compound, case, theory, remark, segregation energy from the same sort of site in bulk TiSi2 (negative if bound) (most stable site) [eV]
Ag substituting for Si at the (011) twin boundary in C54 TiSi2, "0.88 solute atoms per nm², with a the shortest axis and c the longest", DFT (PBEsol), not checked against measurements, -0.36